Simulation summary

Within harmonic transition-state theory on rev-vdW-DF2, the surface reaction HCOOH(ads) + O(ads) → HCOO(ads) + OH(ads) on Ru(10-11) (remark: this method missed its lab check on barriers) is found to have a log10 of the forward rate constant in s⁻¹ (200 °C, per site at unit coverages) of 13.0, a log10 of the forward rate constant in s⁻¹ (300 °C, per site at unit coverages) of 13.1, a log10 of the forward rate constant in s⁻¹ (400 °C, per site at unit coverages) of 13.1 and a log10 of the backward rate constant in s⁻¹ (300 °C, per site at unit coverages) of 8.1. Within harmonic transition-state theory on rev-vdW-DF2, the reaction CH3Br* → CH3* + Br* on Mo(110) (remark: this method missed its lab check on barriers) is found to have a log10 of the forward rate constant in s⁻¹ (200 °C) of 9.8, a log10 of the forward rate constant in s⁻¹ (300 °C) of 10.4, a log10 of the forward rate constant in s⁻¹ (400 °C) of 10.8, a log10 of the backward rate constant in s⁻¹ (300 °C, per site at unit coverages) of -10.3 and a log10 of the reaction probability per collision from the gas (300 °C) of 0.0. CCHCHCHCHCO(ads) → CHCHCHCHC(ads) + CO(ads) on Rh(111) was studied in harmonic transition-state theory on rev-vdW-DF2 (remark: this method missed its lab check on barriers), where its log10 of the forward rate constant in s⁻¹ (200 °C) equals 6.0, its log10 of the forward rate constant in s⁻¹ (300 °C) equals 7.4, its log10 of the forward rate constant in s⁻¹ (400 °C) equals 8.4 and its log10 of the backward rate constant in s⁻¹ (300 °C, per site at unit coverages) equals -0.2. Within harmonic transition-state theory on rev-vdW-DF2, SiCl3CH3(ads) → CH3(ads) + SiCl3(ads) on Ir(111) (remark: this method missed its lab check on barriers; only an estimate, as no saddle converged) is found to have a log10 of the forward rate constant in s⁻¹ (200 °C) of 6.2, a log10 of the forward rate constant in s⁻¹ (300 °C) of 7.2, a log10 of the forward rate constant in s⁻¹ (400 °C) of 7.9, a log10 of the backward rate constant in s⁻¹ (300 °C, per site at unit coverages) of -2.2 and a log10 of the reaction probability per collision from the gas (300 °C) of -4.7. Within harmonic transition-state theory on RPBE//rev-vdW-DF2, the reaction MoO2Cl2* + SiH3* → MoO2Cl* + SiH3Cl* on Mo/Si-terminated tetragonal MoSi2(110) is found to have a log10 of the forward rate constant in s⁻¹ (200 °C, per site at unit coverages) of 7.3, a log10 of the forward rate constant in s⁻¹ (300 °C, per site at unit coverages) of 8.4, a log10 of the forward rate constant in s⁻¹ (400 °C, per site at unit coverages) of 9.2 and a log10 of the backward rate constant in s⁻¹ (300 °C, per site at unit coverages) of 8.4.